Boltzmann equation in PET-MAD, on a structure that the potential relaxed and DFT didn't gives GeIrS in P21/c (temperature: 300, grain: 20) a directionally averaged lattice contribution to the thermal conductivity at 300 K (MLFF + BTE) of 19.71 W/m·K, a maximum directional lattice thermal conductivity κ_lat at T = 300 K (BTE with MLIP force constants) of 21.37 W/m·K, a smallest eigenvalue of κ_lat (ML potential, phonon BTE, T = 300 K) of 17.52 W/m·K, a MLIP-based Boltzmann-transport lattice thermal conductivity anisotropy (highest/lowest direction) at 300 K of 1.22, an isotopically pure mean κL at 300 K (MLIP, BTE) of 20.10 W/m·K and an average fractional linewidth Γ/ω at T = 300 K from the phonon BTE with an ML potential of 0.65 %.
r2SCAN gives orthorhombic gallium aluminum titanium oxide (GaAlTiO5) in Amm2 an incompressibility of 197 GPa.